DFT results

When Y$_2$CrMoCSi$_2$ (Cm) is calculated with r2SCAN+rVV10, the density of states N(E) averaged over approximately E$_F$ ± 0.2 eV is 0.303 states/eV per atom.
We ran DFT (PBEsol) on SrScNi$_2$Ga$_2$ (P$\bar{3}$m1) and found that its density of states N(E) averaged over approximately E$_F$ ± 0.2 eV is 0.830 states/eV per atom, its Hill shear modulus is 25.66 GPa, its E$_{VRH}$ is 68.88 GPa, its elastic constant C$_{11}$ is 130.6 GPa, its elastic constant C$_{12}$ is 67.80 GPa and its elastic constant C$_{13}$ is 43.60 GPa.